## TiTaSe4 in Cmmm, #65
MACE-MPA-0 (machine-learned potential) results
volume per atom: 24 Å3/atom